Computed values

hybrid DFT (HSE06) predicts that the (Ga(Zr)–La(Zr)) defect complex in m-ZrO2 (charge -1, spin 1/2, about C1 symmetry, nucleus: O with 1 O at 2.12 Å and 3 Zr at 2.14 to 2.18 Å, with the most spin) (remark: this charge is never the stable one) has an isotropic ¹⁷O hyperfine coupling a of -73.0 MHz, an axial ¹⁷O hyperfine coupling b (A∥ = a + 2b) of -82.3 MHz, a quadrupole coupling eQVzz/h of ¹⁷O of -7.16 MHz, a field-gradient asymmetry η of 0.19, a net spin on the atom (in its Voronoi cell) of 0.503 electrons and a net s spin on the atom (in its PAW sphere) of 0.012 electrons.

hybrid DFT (HSE06) predicts that the Ir(Hf) defect in monoclinic HfO2 (space group P2_1/c, #14) (charge -2, spin 1/2, about C1 symmetry, nucleus: O with 3 Hf at 2.04 to 2.13 Å, 3.03 Å from the atom with the most spin) (remark: this charge is never the stable one) has an isotropic ¹⁷O hyperfine coupling a of -5.10 MHz, an axial ¹⁷O hyperfine coupling b (A∥ = a + 2b) of -1.28 MHz, a net spin on the atom (in its Voronoi cell) of 0.009 electrons, a net s spin on the atom (in its PAW sphere) of 0.001 electrons and a net p spin on the atom (in its PAW sphere) of 0.005 electrons.

r2SCAN on HSE06 geometries gives the (Mg(Al)–Cu(i)) defect complex in corundum (Al2O3) (charge +1, spin 1/2, about C1 symmetry, nucleus: O with 3 Al at 1.87 to 2.08 Å, 1 Cu at 1.94 Å and 1 Mg at 2.08 Å, 1.94 Å from the atom with the most spin) (remark: in a test radical the isotropic part was over 25% off the all-electron value) an isotropic ¹⁷O hyperfine coupling a of -38.4 MHz and an axial ¹⁷O hyperfine coupling b (A∥ = a + 2b) of -18.0 MHz.